ordered Mg₀.₇₅Zn₀.₂₅O (Pm3̄m, no. 221) by HSE06 (remark: doubtful: it includes the strain energy of another functional's geometry) → mixing energy relative to MgO and ZnO in the Fm3̄m structure -2.119 meV/atom